| Crystal | Symmetry | Case | Functional | Remark | Result |
|---|---|---|---|---|---|
| ZnIn4N4S | R3m | +2% biaxial strain in the (0001) plane | r2SCAN | - | calculated E_gap 0.0 eV |
| Mo2Pt3Ni | P-6m2 | - | RPA@r2SCAN | doubtful: it includes the strain energy of another functional's geometry | formation enthalpy -0.1 eV per atom |
| Pb7S5Se2 | R3m | - | r2SCAN | - | formation enthalpy -0.6 eV per atom |
| In4Ga2P3As3 | P3m1 | at 4 GPa | r2SCAN | - | mean atomic volume 24 A^3/atom |